{"formula": "C3Cr2Tb2", "sg": "C2/m", "xc": "r²SCAN", "cell volume per atom [Å3/atom]": 13.6}
{"formula": "Sr3ScAu4", "sg": "Im-3m", "xc": "r²SCAN", "cell volume per atom [Å3/atom]": 24.9}